PET-MAD (on structures that it relaxed, not DFT) run on LaAlSi₂(0001) surface [P-3m1] finished: H₂ dissociation barrier starting from the gas-phase molecule, with energies and relaxed structures from a machine-learned interatomic potential = 0.67 eV, activation energy for H₂* dissociation (ML potential energies and geometries) = 0.74 eV